Calculated properties

At the HSE06 hybrid DFT level, the SrPd₂ZnAl (100) surface in #119 (4.2 Å film) shows a mean density of states in a window of roughly ±0.2 eV centred on EF of 0.250 states/eV per atom.

At the DFT-LDA level, the (100) surface of NpFe2Ge2 in I4/mmm (4.0 Å film) shows a mean density of states in a window of roughly ±0.2 eV centred on EF of 1.534 states/eV per atom, an electron spin polarization in an energy window around EF of 65.82 % and a highest spin moment of any atom of 1.718 Bohr magnetons.